Calculated properties

HfWO5 in Pmn21 by HSE06@PBE => calculated direct band gap 2.579 eV
Ca2ZrTiO6 in P4/mmm by GGA-PBE (remark: doubtful) => hole effective mass (harmonic mean over directions) 1.446 m₀